Calculated properties

Calculations on a neutral Cd vacancy (site 4 of 4) in Cd6SSe5 (Cmmm) (pure-element reservoirs, 24-atom supercell) with PET-MAD-S 1.6 (machine-learned potential) yield a formation energy of 2.4 eV.

Calculations on a Sn-on-Ge substitution (site 3 of 7) in Ge7S3SeTe3 (P1) (on 1 of 14 sublattice sites) with DFT (PBEsol) yield an energy of substitution of 0.0 eV.